{"formula": "Ga₄N₃P", "sg": "Pm, no. 6", "xc": "DFT (r2SCAN)", "energy of formation [eV per atom]": -0.43}
{"formula": "Au₃Cu", "sg": "I4/mmm, no. 139", "case": "(100) slab, thickness t = 7.9 Å", "measured": "bulk Au3Cu (ordered L1_2, Pm-3m): band gap 0 eV (metallic, no gap)", "xc": "hybrid DFT (HSE06)", "calculated band gap [eV]": 0.00}
{"formula": "HfN₄Sc₄", "sg": "R3̄m, no. 166", "case": "(101̄1) slab, thickness t = 5.5 Å", "xc": "DFT (PBEsol)", "density of states within about 0.2 eV of the Fermi level [states/eV per atom]": 0.725}
{"formula": "MgNb2Rh3", "sg": "P4/mmm", "case": "(110) surface, 8.2 Å film", "xc": "PET-MAD-S 1.6 (machine-learned potential)", "surface energy [J/m²]": 2.19}
{"formula": "Al₃CuRu", "sg": "I4mm, no. 107", "case": "(110) slab, thickness t = 4.4 Å", "xc": "DFT (PBEsol)", "work function [eV]": 4.62}
{"formula": "CdNa₂O₄Ti", "sg": "I4̄, no. 82", "xc": "DFT (PBEsol)", "hole mass (harmonic mean over directions) [m_e]": 2.743, "shear modulus (Hill average) [GPa]": 21.19, "Young's modulus (Hill average) [GPa]": 57.32, "elastic constant C11 [GPa]": 89.24, "elastic constant C12 [GPa]": 49.35}
{"formula": "AuMg₃Zn₈", "sg": "Cm, no. 8", "case": "neutral Mg vacancy (VMg) (next to 3 Au, 1 Mg and 12 Zn), supercell size: 36 atoms", "xc": "DFT (PBEsol)", "density of states within about 0.4 eV of the Fermi level [states/eV per atom]": 0.250}
{"formula": "MoTe₈Ti₂W", "sg": "Pmm2, no. 25", "case": "neutral Te vacancy (VTe) (next to 1 Mo and 2 Ti), supercell size: 24 atoms", "xc": "rVV10", "density of states within about 0.4 eV of the Fermi level [states/eV per atom]": 0.621}
{"formula": "Al₂As₅Ga₃", "sg": "I4̄m2, no. 119", "case": "Si-on-Ga substitution (SiGa) (site 2 of 2), 1-in-9 replacement", "measured": "Al0.40Ga0.60As (alloy, F-43m): band gap 1.92 eV (film, 296 K, band-edge photoluminescence peak energy, composition by AES)", "xc": "DFT (PBEsol)", "calculated widest gap near the Fermi level [eV]": 0.871, "calculated gap between filled and empty levels [eV]": 0.000}
{"formula": "Cd₄SSe₂Te", "sg": "Cm, no. 8", "xc": "hybrid DFT (HSE06)", "energy of formation [eV per atom]": -0.69}
{"formula": "Bi₂CaIn₃", "sg": "C2/c, no. 15", "case": "(100) slab, thickness t = 10.6 Å", "xc": "DFT (r2SCAN)", "surface energy [J/m²]": 0.46}
{"formula": "arsenopyrite-type P₂Rh", "sg": "P2₁/c, no. 14", "case": "(100) slab, thickness t = 5.3 Å", "xc": "hybrid DFT (HSE06)", "remark": "doubtful", "work function [eV]": 5.08}
{"formula": "O₆S₂Sr", "sg": "R3, no. 146", "xc": "rVV10", "bulk modulus [GPa]": 10}
{"formula": "AlRh₅Ti₄", "sg": "P4/mmm, no. 123", "xc": "hybrid DFT (HSE06)", "density of states within about 0.2 eV of the Fermi level [states/eV per atom]": 0.642}
{"formula": "As₂CdSi", "sg": "P4̄m2, no. 115", "case": "B-on-Si substitution (BSi), 1-in-8 replacement", "xc": "DFT-LDA", "remark": "doubtful: it includes the strain energy of another functional's geometry", "substitution energy [eV]": 1.07}
{"formula": "NaO₆Sr₃Ta", "sg": "R3̄c, no. 167", "case": "neutral Ta-on-Na antisite (TaNa), 44-site supercell, all Δμ = 0 relative to the elemental phases", "xc": "hybrid DFT (HSE06)", "remark": "doubtful: it includes the strain energy of another functional's geometry", "defect formation energy [eV]": 3.56}
{"formula": "AlInN₄Sc₂", "sg": "P4/mmm, no. 123", "xc": "DFT (PBEsol)", "volume [Å³ per atom]": 11.0}
{"formula": "Hg3Mg6Se4S2Te3", "sg": "Cm", "xc": "DFT (PBEsol)", "mean electron mass [electron masses]": 0.07}
{"formula": "1T-TiS2", "sg": "P-3m1", "case": "Nb substituting for Ti, 1 in 9", "xc": "r2SCAN+D3(BJ)-ATM", "substitution energy [eV]": 1.04}
{"formula": "PbTe₃", "sg": "P4/nmm, no. 129", "case": "Cl-on-Te substitution (ClTe) (next to 6 Te), 1-in-24 replacement", "xc": "r2SCAN+rVV10+SOC", "remark": "doubtful: it includes the strain energy of another functional's geometry", "substitution energy [eV]": -0.85}
{"formula": "AlC₂SnTi₄", "sg": "P6̄m2, no. 187", "case": "(112̄0) slab, thickness t = 7.7 Å", "xc": "HSE12s", "density of states within about 0.2 eV of the Fermi level [states/eV per atom]": 0.473}
{"formula": "TaW2Mo", "sg": "Fm-3m", "case": "neutral Mo vacancy, 32-atom cell", "xc": "DFT (r2SCAN)", "density of states within about 0.4 eV of the Fermi level [states/eV per atom]": 0.564}
{"formula": "AlGaPSb", "sg": "Pm, no. 6", "xc": "SevenNet-0 (machine-learned potential)", "longitudinal speed of sound in a polycrystal [km/s]": 4.619, "transverse speed of sound in a polycrystal [km/s]": 2.285, "elastic Debye temperature [K]": 261.9}
{"formula": "YNiSn", "sg": "P31m", "case": "neutral Ni vacancy (next to 6 Sn and 3 Y), 27-atom cell, from the pure elements", "xc": "MACE-MPA-0 (machine-learned potential)", "defect formation energy [eV]": 1.19}
{"formula": "InSSeZr", "sg": "R3m, no. 160", "case": "Nb-on-Zr substitution (NbZr), 1-in-7 replacement", "xc": "DFT (PBEsol)", "density of states within about 0.4 eV of the Fermi level [states/eV per atom]": 0.429}
{"formula": "La₂Sb", "sg": "P4/nmm, no. 129", "case": "neutral La vacancy (VLa) (5-fold site), 24-atom supercell, La-rich conditions", "xc": "PET-OMAD-S (machine-learned potential)", "defect formation energy [eV]": 2.08}
{"formula": "InAl4AsSb2P2", "sg": "Imm2", "xc": "hybrid DFT (HSE06)", "volume [Å³ per atom]": 25.3}
{"formula": "Br₆CsMnY", "sg": "P312, no. 149", "case": "(112̄0) slab, thickness t = 3.5 Å", "xc": "MACE-MPA-0 (machine-learned potential)", "surface energy [J/m²]": 0.13}
{"formula": "Au₈Ca₃Sn₃", "sg": "P1̄, no. 2", "xc": "DFT-LDA", "density of states within about 0.4 eV of the Fermi level [states/eV per atom]": 0.379}
{"formula": "FeCo4Ni3B4", "sg": "Amm2", "case": "Ga substituting for Ni (next to 4 B, 6 Co, 1 Fe and 4 Ni), 1 in 9", "xc": "DFT (PBEsol)", "remark": "doubtful", "density of states within about 0.4 eV of the Fermi level [states/eV per atom]": 0.883, "spin polarisation near the Fermi level [%]": -13.89, "net spin moment of the cell [μB]": 9.334, "largest spin moment on one atom [μB]": 1.855}
{"formula": "Sr3LaRuZnO8", "sg": "Amm2", "xc": "SevenNet-0 (machine-learned potential)", "volume [Å³ per atom]": 14.3}
{"formula": "rocksalt MgSe", "sg": "Fm3̄m, no. 225", "case": "Ge-on-Se substitution (GeSe), 1-in-27 replacement", "xc": "DFT (r2SCAN)", "net spin moment of the cell [μB]": 2, "largest spin moment on one atom [μB]": 0.759}